Simulation summary

sodium indium oxide (NaInO₂) (space group R3̄m) by PBE -> static dielectric constant 11.1
BAlP₂ (space group P4̄m2) by PBE (remark: doubtful) -> static dielectric constant 11.1
Al₂PAs (space group P4̄m2), [100]–[001] shear strain: +4.5% by PBE -> static dielectric constant 11.0
willemite-II Si3N4 (space group I-43d), at 20 GPa by PBE -> static dielectric constant 9.4; vs measured: Si3N4 (phase not stated) at ambient pressure: static permittivity 7 (microwave)
scandium hafnium tantalum oxide (ScHf₂TaO₈) (space group I4̄), +2% equibiaxial strain in (001) by PBEsol -> static dielectric constant 76.6
tetragonal Sr₂MgWO₆, at p = 20 GPa by PBE -> static dielectric constant 15.4
cubic SrF₂ (space group Fm3̄m) by PBEsol -> static dielectric constant 7.3; vs measured: static permittivity 6.48
Ga5P3As2 (space group Imm2) by PBEsol (remark: doubtful) -> static dielectric constant 13.7